Simulation summary

a polar o-phase (Pca21) HfO2 (010) film with 6 layers of metal ions and vacuum on both sides (polarization along c, HCl adsorbed on both sides, 1 per side per 26 Å² surface cell) was studied in r2SCAN+rVV10 (remark: not checked against measurements), where its percent change in the distance between cation planes 1 and 2 with respect to the bulk (counting inward from each surface and averaging the two) equals -1.6 %, its percent change in the distance between cation planes 2 and 3 with respect to the bulk (counting inward from each surface and averaging the two) equals 0.1 % and its percent change in the distance between cation planes 3 and 4 with respect to the bulk (counting inward from each surface and averaging the two) equals -0.5 %. a freestanding ZrO2 membrane with (111) faces and 5 cation layers, derived from the monoclinic P21/c polymorph (double-sided HF adsorption, 4 per side per 49 Å² cell) was studied in r2SCAN+rVV10 (remark: not checked against measurements), where its percent change in the distance between cation planes 1 and 2 with respect to the bulk (counting inward from each surface and averaging the two) equals 0.0 % and its percent change in the distance between cation planes 2 and 3 with respect to the bulk (counting inward from each surface and averaging the two) equals 0.2 %. a polar o-phase (Pca21) Hf0.5Zr0.5O2 (001) film with 6 layers of metal ions and vacuum on both sides (polar axis c, Hf and Zr in alternate planes, with 1 × (O replaced by N on the positive face and H⁺ added on the negative face) per 26 Å² cell) was studied in r2SCAN+rVV10 (remark: not checked against measurements), where its deviation of the cation interplanar spacing d_1,2 from its bulk value (planes indexed from the surface with positive polarization charge) equals -3.3 %, its deviation of the cation interplanar spacing d_2,3 from its bulk value (planes indexed from the surface with positive polarization charge) equals 1.0 %, its deviation of the cation interplanar spacing d_3,4 from its bulk value (planes indexed from the surface with positive polarization charge) equals -0.2 %, its deviation of the cation interplanar spacing d_4,5 from its bulk value (planes indexed from the surface with positive polarization charge) equals 0.5 % and its deviation of the cation interplanar spacing d_5,6 from its bulk value (planes indexed from the surface with positive polarization charge) equals -1.2 %. Within r2SCAN+rVV10, a substrate-free brookite-type TiO2 film ((100) orientation, 6 cation layers) (planes indexed using lattice constants 9.2, 5.4, 5.1 Å, after adsorption of 1 HF on each face of the 28 Å² cell) (remark: not checked against measurements) is found to have a percent change in the distance between cation planes 1 and 2 with respect to the bulk (counting inward from each surface and averaging the two) of -1.1 %, a percent change in the distance between cation planes 2 and 3 with respect to the bulk (counting inward from each surface and averaging the two) of -0.1 % and a percent change in the distance between cation planes 3 and 4 with respect to the bulk (counting inward from each surface and averaging the two) of -0.7 %. an unsupported (210) nanosheet of 16 cation layers taken from cubic rock-salt MgO (Fm-3m) ((2×1) surface cell of 39 Å², 2 HF adsorbed per side) was studied in r2SCAN+rVV10 (remark: not checked against measurements), where its percent change in the distance between cation planes 1 and 2 with respect to the bulk (counting inward from each surface and averaging the two) equals -23.1 %, its percent change in the distance between cation planes 2 and 3 with respect to the bulk (counting inward from each surface and averaging the two) equals 13.9 %, its percent change in the distance between cation planes 3 and 4 with respect to the bulk (counting inward from each surface and averaging the two) equals -1.3 %, its percent change in the distance between cation planes 4 and 5 with respect to the bulk (counting inward from each surface and averaging the two) equals -1.1 %, its percent change in the distance between cation planes 5 and 6 with respect to the bulk (counting inward from each surface and averaging the two) equals 0.0 % and its percent change in the distance between cation planes 6 and 7 with respect to the bulk (counting inward from each surface and averaging the two) equals 0.9 %.